[r²SCAN] amorphous InGaZnO4 of low density (4.75 g/cm³), O atom (bonded to 3 In; 3.41 Å from the defect) at an O vacancy (charge +2; the missing O was bonded to 1 In, 1 Ga and 1 Zn; nearest metals Ga at 2.1 Å, In at 2.5 Å, Zn at 2.5 Å, In at 3.3 Å and Ga at 3.4 Å) (remark: not checked against measurements; a learned potential made the glass; without the cell's charged background, about 0.2 eV higher per unit of positive charge; with the core hole its sign may differ): initial-state chemical shift of the O 1s binding energy from its mean in the defect-free film = 0.69 eV, initial-state oxygen 1s core-electron binding energy minus that of the same atom without the defect = 0.42 eV
[r2SCAN+rVV10] free-standing HfO2 slab (parent phase: antipolar orthorhombic Pbca, orientation: (210), cation layers: 3), pristine surface, indexed using lattice parameters 10.0, 5.2 and 5.0 Å (remark: not checked against measurements; it may have no barrier to the lower form; only metastable): mean metal–ligand bond distance ⟨d⟩ in metal layer 1 numbered from the termination with the higher vacuum level = 2.039 angstrom, mean metal–ligand bond distance ⟨d⟩ in metal layer 2 numbered from the termination with the higher vacuum level = 2.133 angstrom, mean metal–ligand bond distance ⟨d⟩ in metal layer 3 numbered from the termination with the higher vacuum level = 2.063 angstrom
[transition-state theory with Eckart tunneling on ωB97M-V//ωB97X-D3(BJ)] the gas-phase reaction Si(CH3)3(OCH3) + Si(OH)(OSiH3)3 → Si(CH3)3(OSi(OSiH3)3) + CH3OH, second reactant: a molecular model of a lone silanol; surface modeled: silica (remark: not checked against measurements): high-pressure-limit log₁₀(reaction efficiency per collision) at 100 °C = -20.8, high-pressure-limit log₁₀(reaction efficiency per collision) at 200 °C = -18.1, high-pressure-limit log₁₀(reaction efficiency per collision) at 300 °C = -16.4, high-pressure-limit log₁₀(reaction efficiency per collision) at 400 °C = -15.2
[transition-state theory on rev-vdW-DF2//r2SCAN+rVV10] clean (110) facet of Mo, reaction Mo(NtBu)2(NMe2)2 → C12H29MoN4* + H* (by C-H scission; Mo(NtBu)2(NMe2)2 = bis(tert-butylimido)bis(dimethylamido)molybdenum), supercell area 1.54 nm², p_gas = 10 Pa (remark: this method missed its lab check on sticking probabilities; a lower path may exist; with estimated vibrations): log10 of the net turnover frequency in s⁻¹ at 150 °C, neglecting competing reactions = 4.1, log10 of the net turnover frequency in s⁻¹ at 250 °C, neglecting competing reactions = 4.1, log10 of the net turnover frequency in s⁻¹ at 350 °C, neglecting competing reactions = 4.1, log10 of the net turnover frequency in s⁻¹ at 450 °C, neglecting competing reactions = 4.0
[PBEsol on HSE06 geometries] alpha-Al2O3 (space group R-3c), (Vac_O–C_O) defect complex, -1 charge state, S = 1/2, symmetry close to C1: total aluminum spin population = 0.56 electrons, total carbon spin population = 0.19 electrons, total oxygen spin population = 0.24 electrons
[r2SCAN+rVV10] CoCp2 adsorbed on bare Ge(100), with buckled dimers (p(2×2)), intact molecule, surface coverage 0.78 nm^-2 (remark: this method missed its lab check; partly dissociated, with a bond stretched by over 18%; a dense layer's value rather than a lone molecule's): adsorption energy, negative when adsorption is favourable = -1.57 eV
[ωB97M(2) with measured sublimation enthalpies] the reaction Ir(C2H4)2(acac)(g) + 1/2 chd(g) → Ir(s) + Hacac(g) + 1/2 C6H6(g) + 2 C2H4(g), Hacac: acetylacetone (enol), acac: acetylacetonate, chd: 1,3-cyclohexadiene (remark: the same calculation in ωB97M-V missed its lab check): heat of reaction at 298 K (ΔH) = 0.08 eV
[harmonic transition-state theory on RPBE//rev-vdW-DF2] MoSi2(10-11) surface reaction SiHF* → SiH* + F* (hexagonal crystal structure, Si-terminated slab): log10 kf(200 °C) in s⁻¹ = 8.0, log10 kf(300 °C) in s⁻¹ = 8.7, log10 kf(400 °C) in s⁻¹ = 9.2, base-10 logarithm of the per-site reverse rate constant in s⁻¹ at 300 °C and unit coverages = 7.3
[r2SCAN+rVV10] (0001) surface of β-Si3N4 terminated by Cl (6.0 nm⁻²) and NH (6.0 nm⁻²), etch step (*N)2(*NH)SiCl + HCl(g) → (*N)2SiCl2···*NH2 (HCl adding across the Si-N back bond (to *NH)), in-plane cell area of 1.50 nm² (remark: not checked against measurements): reactant adsorption energy (negative if bound) = -0.17 eV, reaction energy from separated reactants to product = 1.76 eV
[transition-state theory on r2SCAN+rVV10] a-WO3 surface (4.1 OH nm⁻²) representing the native oxide of tungsten, reaction O-H* + MoCl5 → O-MoCl4* + HCl at a full inhibitor layer of bis(dimethylamino)dimethylsilane (bound by SiMe2(NMe2)2 + 2 H* → SiC4H13N* + C2H7N; 2.0 per nm²), less one molecule per cell,, supercell area 1.46 nm², p_gas = 10 Pa (remark: not checked against measurements; a product has no bond to the surface, and might desorb; a structure isn't fully relaxed; a surface atom is drawn up, over an unknown barrier; from a constrained structure, not a true saddle; one patch of a glass that a learned potential made; with estimated vibrations): log10 of the backward rate constant (s⁻¹) at 400 °C = 10.6
[PBEsol on HSE06 geometries] hafnon (HfSiO4), Vac_Hf, charge +2, spin 1, about C2 symmetry, nucleus: O with 1 Si at 1.60 Å and 2 Hf at 2.14 to 2.29 Å, 2.78 Å from the atom with the most spin, mean of 2 alike (remark: the state is in doubt): isotropic ¹⁷O hyperfine constant A_iso = -0.58 MHz, axial component of the ¹⁷O hyperfine tensor, (A∥ − A_iso)/2 = -3.82 MHz, oxygen-17 quadrupole coupling constant (QCC) = -2.22 MHz, net unpaired spin inside the atomic Voronoi polyhedron = 0.046 electrons
[a mean-field microkinetic model on rev-vdW-DF2 (worse than guessing on published processes)] ruthenium thermal ALD on the Ru(0001) surface by alternating Ru(Me-amd)2(CO)2 and NH3 pulses, doses: 10 Pa for 2 s then 100 Pa for 10 s, with 5 s purges, Me-amd: N,N'-dimethylacetamidinate (remark: this model missed its lab check; the model has no sink for the precursor's carbon, so any that stays limits growth; self-limited growth): net Ru growth per cycle at 400 °C = 3.6 atoms/nm²
[harmonic transition-state theory on RPBE//rev-vdW-DF2] elementary step RhF6* + H* → RhF5* + HF* on Al/Rh-terminated RhAl(110) (remark: the surface itself rearranges; only an estimate, as no saddle converged): base-10 logarithm of the per-site reverse rate constant in s⁻¹ at 300 °C and unit coverages = -10.1
[HSE] amorphous HfO2 on amorphous Al2O3, O atom (bonded to 3 Al at 1.79 to 2.19 Å and 1 Hf at 2.34 Å; 2.4 Å from the defect's centre; 1.5 Å into the amorphous Al2O3 from the interface) at an O vacancy (charge +2; 0.3 Å into the amorphous Al2O3 from the interface) in a stack (remark: one small model of the interface; includes a wider rearrangement of the stack; atoms move off their sites; the defect has rebonded away from its first site): ground-state intrinsic atomic orbital (IAO) charge on the oxygen atom = -0.88 e
[PBEsol on HSE06 geometries] monoclinic Ga2O3, Cu_Ga, charge -1, spin 1/2, on the Ga site with 6 O at a mean 2.00 Å, about C1 symmetry, nucleus: O with 2 Ga at 1.80 to 1.89 Å and 1 Cu at 2.05 Å, 2.05 Å from the atom with the most spin (remark: the sign means little, as η is near 1): oxygen-17 quadrupole coupling constant (QCC) = -4.28 MHz
[LAK on r2SCAN geometries] amorphous indium gallium zinc oxide with an atomic ratio of In:Ga:Zn = 1:1:2, Ga atom (with a share of the trapped electrons; neighbours O at 1.90, 1.93 and 2.14 Å; nearest metal Ga at 2.55 Å; 1.46 Å from the defect) at an O vacancy (charge 0; the missing O was bonded to 2 Ga and 1 Zn; nearest metals Ga at 1.5 Å, Ga at 1.8 Å, Ga at 3.2 Å, Zn at 3.3 Å and Zn at 3.4 Å) (remark: such values missed their lab check; a learned potential made the glass; includes a lasting rearrangement of the glass; the sign means little, as η is near 1): ⁷¹Ga QCC (C_Q) = -22.8 MHz, ηQ = 0.96
[LDA on r2SCAN+rVV10 geometries] a free-standing (100) film of 8 cation layers cut from tetragonal (P42/nmc) ZrO2, indexed on a 3.6 × 3.6 × 5.2 Å cell, with 4 H2O taken up on each face per 37 Å² cell (remark: the same calculation in r2SCAN+rVV10 missed its lab check; rough, as the bare film leaves this phase): total-energy change on adsorption per H2O added to the pristine slab (negative if stabilizing) = -1.378 eV
[GGA-PBEsol] polar orthorhombic Hf0.5Zr0.5O2 (space group 29) with cation-site La at 6.25% and compensating O vacancies on 1.56% of the O sublattice, +3% biaxial strain relative to the polar phase's (111) plane, lowest-energy orientation for this phase, one Hf15Zr15La2O63 SQS cell (remark: not checked against measurements): energy relative to the polar orthorhombic Pca2_1 film = 0.0 meV per formula unit
[scalar-relativistic CCSD(T)] isolated Y⁰–Tc⁰ atom pair, lowest state found, classical two-body scattering using the repulsive portion of V(R), COM collision energy (remark: not checked against measurements; less sure, as one determinant describes the pair poorly): momentum-transfer cross section at 100 eV = 4.50 Å², momentum-transfer cross section at 300 eV = 3.00 Å², momentum-transfer cross section at 1000 eV = 1.71 Å², momentum-transfer cross section at 3000 eV = 0.891 Å²
[HSE06 on r2SCAN+rVV10 geometries] free-standing fluorite (Fm-3m) CeO2(110) slab with 8 cation layers, -2% in-plane biaxial strain, unpassivated (remark: not checked against measurements; the k-mesh can miss a band edge): ionization energy averaged over both surfaces = 5.55 eV, χ (mean of both faces) = 2.46 eV, computed Eg (counting any surface states) = 3.08 eV
[r2SCAN+rVV10//rev-vdW-DF2] CH3NC* on Cu(111) (remark: the same calculation in rev-vdW-DF2 missed its lab check): formation energy (gas-phase references: CH4, NH3, H2) = 3.43 eV
[ωB97M-V//ωB97X-D3(BJ)] the gas-phase dissociation BMe2(OAc)⁺ → BMe(OAc) + CH3⁺ (remark: not checked against measurements): E_diss at 0 K = 3.84 eV
[r2SCAN-D4//ωB97X-D3(BJ)] the gas-phase dissociative ionization e⁻ + Mo(cod) → Mo⁺ + cod + 2 e⁻, cod: 1,5-cyclooctadiene (remark: not checked against measurements): thermochemical threshold at 0 K = 9.26 eV
[ωB97M-V//ωB97X-D3(BJ)] gas-phase reaction SiCl(CH3)3 + Si(OH)(NH2)3 → Si(CH3)3(OSi(NH2)3) + HCl, second reactant: a molecular model of a silanol on nitride; surface modeled: silicon nitride (remark: not checked against measurements): enthalpy of activation at 298 K (singlet pathway, from separated reactants) = 86.3 kJ mol⁻¹
[r2SCAN+rVV10//rev-vdW-DF2] CH3NCHC(CH2)O adsorbed on Ni-terminated δ-Ni2Si(100) (axes b < a < c) (remark: the same calculation in rev-vdW-DF2 missed its lab check): formation energy (gas-phase reference states: CH4, H2O, NH3, H2) = 4.13 eV
[DFT-LDA] Al0.67Sc0.33N:Hf with compensating cation vacancies, layered hexagonal with the layers fixed flat, cation-site fractions 12.5% Hf and 4.17% vacant, fully relaxed Al24Sc16Hf6N48 supercell, one special quasi-random structure (remark: not checked against measurements): lattice parameter a = 3.467 angstrom, lattice constant c = 4.309 angstrom
[harmonic transition-state theory on r2SCAN+rVV10//rev-vdW-DF2] elementary step Al(CH3)BrCl* + * → Al(CH3)Br* + Cl* on Al3Ta(110) with Al termination (remark: the same calculation in rev-vdW-DF2 missed its lab check on barriers; no saddle was found on the path): log10 kf(200 °C) in s⁻¹ = 8.0, log10 kf(300 °C) in s⁻¹ = 9.0, log10 kf(400 °C) in s⁻¹ = 9.8, log10 γ at 300 °C, γ = reaction probability per gas-surface collision = 0.0
[r2SCAN ΔSCF] rutile GeO2, (Vac_O–N_O) defect complex, charge -1, atom: O with 3 Ge at 1.83 to 1.91 Å, 2.5 Å from the defect (remark: such values missed their lab check): ΔBE(O 1s) vs. defect-free bulk = -0.90 eV, initial-state O 1s binding-energy shift with respect to the pristine crystal = -0.62 eV, final-state term of the O 1s CLS (referenced to the defect-free bulk) = -0.28 eV
[r2SCAN+rVV10] polar orthorhombic (Pca21) ZrO2 with N on 3.12% of the anion sites and compensating vacancies on 1.56% of the O sites, (001) film at 0% biaxial strain, Zr32O61N2 cell: average transverse effective charge Z*T of Zr = 5.33 e, average transverse effective charge Z*T of O = -2.69 e, average transverse effective charge Z*T of N = -3.19 e
[scalar-relativistic LDA] isolated Zr⁰–Re⁰ atom pair, lowest potential curve found, separated-atom asymptote set to zero (remark: not checked against measurements): energy relative to the separated atoms at R = 0.8 Å = 606.3 eV, energy relative to the separated atoms at R = 0.9 Å = 360.1 eV, energy relative to the separated atoms at R = 1 Å = 214.4 eV
[GGA-PBEsol] oxygen-deficient antipolar Pbca Hf0.5Zr0.5O2 with cation fractions of 6.25% Gd and 3.12% Ce compensated by vacancies at 1.56% of the oxygen positions, fully relaxed Zr15Hf14Gd2CeO63 supercell, one special quasi-random structure (remark: not checked against measurements): min(apc, bpc, cpc) = 5.046 angstrom, length of the middle pseudocubic axis = 5.104 angstrom, maximum pseudocubic lattice parameter = 5.251 angstrom
[r2SCAN-D4//ωB97X-D3(BJ)] the gas-phase dissociative electron attachment e⁻ + HfCl3(NC4H8) → HfCl2(NC4H8)⁻ + Cl, ligand: pyrrolidino (remark: not checked against measurements): thermochemical threshold at 0 K = 4.66 eV